Pd15Cu4In (P4/mmm) by DFT (r2SCAN) => average interband dielectric loss factor ε″ over the 800–2500 nm band 39
Y₂WCoSi₂C (Cm, #8) by DFT (r2SCAN) => average interband dielectric loss factor ε″ over the 800–2500 nm band 26
PbTaSe₂ (P-6m2, #187) by DFT (r2SCAN) => average interband dielectric loss factor ε″ over the 800–2500 nm band 11
SrCaSn2As2 (P4mm) by r2SCAN+rVV10 => average interband dielectric loss factor ε″ over the 800–2500 nm band 5.8
LuMn₂Si₂ (I4/mmm, #139) by DFT (r2SCAN) => average interband dielectric loss factor ε″ over the 800–2500 nm band 27
AuSnTe₃ (P-1, #2) by r2SCAN+rVV10 => average interband dielectric loss factor ε″ over the 800–2500 nm band 18
ZrPtAl₂ (Cmcm, #63) by DFT (r2SCAN) => average interband dielectric loss factor ε″ over the 800–2500 nm band 24
Zr₄Al₂CN (P-3m1, #164) by DFT (r2SCAN) => average interband dielectric loss factor ε″ over the 800–2500 nm band 25
HfNb₃Ga₂C₂ (P3m1, #156) by DFT (r2SCAN) => average interband dielectric loss factor ε″ over the 800–2500 nm band 30
Sc₄MgAgGa₂ (R-3m, #166) by DFT (r2SCAN) => average interband dielectric loss factor ε″ over the 800–2500 nm band 29
ZrMoP (P-62m, #189) by DFT (r2SCAN) => average interband dielectric loss factor ε″ over the 800–2500 nm band 22
GdIr₃B₂ (P6/mmm, #191) by DFT (r2SCAN) => average interband dielectric loss factor ε″ over the 800–2500 nm band 17
Sc₄IrAu₃ (P4/mmm, #123) by DFT (r2SCAN) => average interband dielectric loss factor ε″ over the 800–2500 nm band 16
MoInSn (Fddd, #70) by DFT (r2SCAN) => average interband dielectric loss factor ε″ over the 800–2500 nm band 27
RhTeS (P2₁/c, #14) by DFT (r2SCAN) => average interband dielectric loss factor ε″ over the 800–2500 nm band 23
ErCoSi₂ (Cmcm, #63) by DFT (r2SCAN) => average interband dielectric loss factor ε″ over the 800–2500 nm band 24
NbPdP₂ (Pnma, #62) by DFT (r2SCAN) => average interband dielectric loss factor ε″ over the 800–2500 nm band 32
SrYIn2 (P4/mmm) by DFT (r2SCAN) => average interband dielectric loss factor ε″ over the 800–2500 nm band 22
Ba₂Sr₂Zn₃Si₅ (P-6m2, #187) by DFT (r2SCAN) => average interband dielectric loss factor ε″ over the 800–2500 nm band 11
TiPd₆Cu₅ (Cmmm, #65) by DFT (r2SCAN) => average interband dielectric loss factor ε″ over the 800–2500 nm band 41
AgSb4Se7 (P-3m1) by r2SCAN+rVV10 => average interband dielectric loss factor ε″ over the 800–2500 nm band 12
HfNiGa (P-62c, #190) by DFT (r2SCAN) => average interband dielectric loss factor ε″ over the 800–2500 nm band 25
Zr3NiIr2GaAl2 (Amm2) by DFT (r2SCAN) => average interband dielectric loss factor ε″ over the 800–2500 nm band 30
WMo2 (Fmmm) by DFT (r2SCAN) => average interband dielectric loss factor ε″ over the 800–2500 nm band 21
Ti₂CuAs₃ (P-4m2, #115) by DFT (r2SCAN) => average interband dielectric loss factor ε″ over the 800–2500 nm band 27
Nb₂IrSi₂ (P4/mbm, #127) by DFT (r2SCAN) => average interband dielectric loss factor ε″ over the 800–2500 nm band 27
Nb5As4 (I4/m) by DFT (r2SCAN) => average interband dielectric loss factor ε″ over the 800–2500 nm band 37
Hf₄GeC₂ (Cmcm, #63) by DFT (r2SCAN) => average interband dielectric loss factor ε″ over the 800–2500 nm band 24
CaRu₂Zn₂C (P4/mmm, #123) by DFT (r2SCAN) => average interband dielectric loss factor ε″ over the 800–2500 nm band 29
La6NiGe2 (P-62m) by DFT (r2SCAN) => average interband dielectric loss factor ε″ over the 800–2500 nm band 46
Ba₃Pd₇Cu₂ (R-3m, #166) by DFT (r2SCAN) => average interband dielectric loss factor ε″ over the 800–2500 nm band 20
Sc₆Ru₅Au (Immm, #71) by DFT (r2SCAN) => average interband dielectric loss factor ε″ over the 800–2500 nm band 22